InGaZnO4 with an amorphous structure, Ga atom (bonded to 4 O; 2.46 Å from the defect) at interstitial H (charge +1; as a hydroxyl; nearest metals Zn at 2.3 Å, Ga at 2.5 Å, Zn at 2.6 Å, Ga at 2.7 Å and Zn at 3.4 Å) / LAK on r2SCAN geometries (remark: such values missed their lab check; a learned potential made the glass) / ⁷¹Ga NMR quadrupolar coupling parameter C_Q 11.6 MHz
carbon–zirconium neutral-atom pair in isolation, energies in the center-of-mass system, classical scattering by the repulsive branch of the lowest state identified / scalar-relativistic ωB97M-V (remark: not checked against measurements) / diffusion cross-section Q⁽¹⁾ at E = 100 eV 2.46 Å² / diffusion cross-section Q⁽¹⁾ at E = 300 eV 1.45 Å² / diffusion cross-section Q⁽¹⁾ at E = 1000 eV 0.669 Å² / diffusion cross-section Q⁽¹⁾ at E = 3000 eV 0.290 Å²
amorphous In-Ga-Zn-O (In:Ga:Zn = 3:1:1), In atom (bonded to 5 O; 3.69 Å from the defect) at an O vacancy holding one H (charge -1; as H on metal; the missing O was bonded to 2 In and 1 Zn; nearest metals Ga at 1.1 Å, Zn at 1.8 Å, Zn at 2.0 Å, In at 3.3 Å and Zn at 3.4 Å) / HSE06 on r2SCAN geometries (remark: such values missed their lab check, which had only other elements; a learned potential made the glass; it may ionize in a larger cell; metals trap two of the electrons, and in HSE06 such forms are almost never as stable as charge +1) / ¹¹⁵In C_Q -303 MHz
Al/P co-substituted anatase TiO2 with 1 Al and 1 P on the Ti sublattice per 16 f.u., lowest-energy configuration found, relaxed to zero stress, space group P1, parent anatase axes with a ≤ b, single domain at 0 K and constant strain / r2SCAN+rVV10 with PBEsol's Born charges and ε∞ (remark: this method missed its lab check; the cell is polar, so this may be a frozen ferroelectric's response) / dielectric constant along b between fields of ±1 MV/cm 43.4 / induced polarization ΔPb at 1 MV/cm (E ∥ b, polarity with the weaker response) 3.74 μC cm⁻² / b-axis energy storage density (ESD) at 1 MV/cm in the stiffer sense 1.86 J/cm³ / P_ind along b at 1 MV/cm (softer field polarity) 3.78 μC cm⁻² / Wst (1 MV/cm, E ∥ b, softer sense) 1.88 J/cm³
the gas-phase dissociative ionization e⁻ + Mn(CO) → Mn + CO⁺ + 2 e⁻ / ωB97M-V//ωB97X-D3(BJ) (remark: not checked against measurements) / thermodynamic threshold energy at 0 K 14.22 eV
Hf(NMe2)4 adsorbed on GaN(0001), with NH2 on three in four of the top Ga atoms and NH3 on the rest, coverage 0.95 per nm², intact / r2SCAN+rVV10 (remark: the slab has an unscreened polarization field) / surface distortion energy 0.01 eV / ΔE_def of the adsorbate 0.11 eV / adsorbate-surface interaction energy relative to the deformed fragments -0.83 eV / nonlocal dispersion contribution to the adsorption energy -0.60 eV
atomic F adlayer on Si/Ti-terminated Ti5Si3(0001), lateral cell area: 1.44 nm² / rev-vdW-DF2 (remark: lies above a mixture of thinner and denser layers in rev-vdW-DF2; the program warned about an electronic state) / work function for an areal density of 10.4 adsorbates per nm² 6.63 eV / average Bader charge per adsorbate at a coverage of 10.4 nm⁻² -0.70 e
reaction MoO2Br2* + B* → MoO2Br* + BBr* on the Mo(111) surface / harmonic transition-state theory on r2SCAN+rVV10//rev-vdW-DF2 (remark: the same calculation in rev-vdW-DF2 missed its lab check on barriers; only an estimate, as no saddle converged; a reactant or product has no intact minimum) / log10(kf/s⁻¹) at 200 °C, per site at unit coverages 1.0 / log10(kf/s⁻¹) at 300 °C, per site at unit coverages 3.0 / log10(kf/s⁻¹) at 400 °C, per site at unit coverages 4.4
the gas-phase dissociative ionization e⁻ + AlF3(PMe3) → AlF3 + PMe3⁺ + 2 e⁻ / PBE0-D3(BJ)//ωB97X-D3(BJ) (remark: not checked against measurements) / thermodynamic threshold energy at 0 K 9.20 eV
F-doped silicon oxide (SiOF) with 7 at.% F (amorphous Si36F8O68 model), reaction Si-F + H2 → Si-H + HF of one molecule with one Si-F bond, single site chosen for low TS energy, bond length: 1.59 Å, attacked Si coordination: F 1.59 Å, O 1.60 Å, O 1.60 Å, O 1.62 Å, leaving F coordination: 1 Si / r2SCAN+rVV10 (remark: the glass is a bond-switching model) / computed electronic gap of the cell at k = 0 before the gas molecule enters 6.39 eV / computed Γ-point electronic gap of the cell in the initial state (molecule in place, not yet reacted) 6.44 eV / computed zone-centre energy gap of the cell at the reaction's saddle point 6.43 eV / computed Γ-point electronic gap of the cell in the reaction's final state 6.44 eV
SiH4 on Si(110) terminated by one H atom per surface Si atom, adsorbed without dissociation, 0.80/nm² / ωB97M-V//r2SCAN+rVV10 (remark: not checked against measurements) / adsorption energy (negative if bound) -0.19 eV
vanadium–indium neutral-atom pair in isolation, pair energy minus the sum of the isolated-atom energies, lowest state found / scalar-relativistic MP2 (remark: not checked against measurements; less sure, as one determinant describes the pair poorly) / V(r = 1.6 Å) 13.24 eV